First-principles data

[r2SCAN] wurtzite GaN (space group P6₃mc, No. 186), Fe-on-Ga substitution adjacent to a F-on-N substitution, charge state +1, Cs symmetry: mean distance from F to 3 Ga neighbours (for the defect's F) = 2.088 Å, net spin moment = 4 μB